Simulation summary

1. cubic CoIn2Pd [Fm-3m]: MACE-MPA-0 (machine-learned potential) frequency of the lowest Γ-point optical mode (negative values denote imaginary frequencies) 114.8 1/cm
2. hexagonal F5P [P6_3/mmc], at 1 GPa: HSE06+D3 frequency of the lowest Γ-point optical mode (negative values denote imaginary frequencies) 42.91 1/cm